Calculated properties

Q: What does HSE give for Cs4PtO4 [C2/m] (remark: doubtful)?
A: The calculated smallest direct gap is 1.121 eV.

Q: What does HSE give for a (100) thin film of In2Sr2O5 (ca. 14 Å thick, in the ordered crystal's own setting, outermost Sr sites occupied by Pb)?
A: The calculated smallest direct gap is 3.582 eV.

Q: What does HISS give for the (0 0 1) surface plane of monoclinic AlNaSe2 [C2/m] (slab thickness = 5.6 Å)?
A: The calculated smallest direct gap is 3.634 eV.

Q: What does HSE give for the (11-20) surface of SrCuAs [P63/mmc] (4.2 Å film)?
A: The calculated smallest direct gap is 1.604 eV.

Q: What does evGW0@r2SCAN give for a freestanding sheet of CdI2-type CaI2 (layer count 2)?
A: The calculated smallest direct gap is 7.843 eV.

Task: estimate the HSE03 result for the (1 0 0) surface plane of monoclinic AlInTe3 [P21/c] (slab thickness = 12.4 Å).
Answer: calculated smallest direct gap 1.493 eV

Q: What does GGA-PBEsol give for orthorhombic Sr3NaSb2H [Immm]?
A: The calculated smallest direct gap is 0.881 eV.

Task: estimate the sX-LDA result for the (001) surface of Sr2SiF8 [C2/m] (4.4 Å film).
Answer: calculated smallest direct gap 8.605 eV

Q: What does LAK give for the (1 1 0) surface plane of tetragonal SnPb4SSe4 [I4/m] (slab thickness = 13.5 Å)?
A: The calculated smallest direct gap is 1.312 eV.

Task: estimate the GGA-PBEsol result for the (001) surface of K2SnBr4 [C2/m] (15.7 Å film).
Answer: calculated smallest direct gap 2.491 eV

Q: What does HSE12+SOC give for a freestanding sheet of monoclinic ordered SnS1.6Se0.4 [C2/m] (layer count 2)?
A: The calculated smallest direct gap is 2.032 eV.

Q: What does HSE06+D3 give for a freestanding sheet of monoclinic RhBr3 [C2/m] (layer count 3)?
A: The calculated smallest direct gap is 2.749 eV.